Fe-Pt compound FePt₅ (P4/mmm) / r²SCAN / ΔH_f -0.1 eV/atom
thallium tungsten molybdenum oxide TlW₂MoO₈ (P3̄m1) / r2SCAN+U / ΔH_f -2.0 eV/atom
Cl₂Cs₂I₄Nb (I4/mmm) / r2SCAN+rVV10 / ΔH_f -1.5 eV/atom
Hf2Ru5B2Sb (P4/mbm) / r²SCAN / ΔH_f -0.7 eV/atom
Ti5GaAl2 (I4/mmm) / r²SCAN / ΔH_f -0.4 eV/atom
vanadium manganese arsenide VMn₂As₄ (C2/m) / r²SCAN / ΔH_f -0.4 eV/atom
Mn-Co compound MnCo₃ (P4/mmm) / r²SCAN / ΔH_f -0.1 eV/atom
beta-Be₃N₂ / r²SCAN / ΔH_f -1.2 eV/atom [lab value: formation enthalpy -136.5 kcal/mol, or -1.184 eV/atom (β, hexagonal, 298 K)]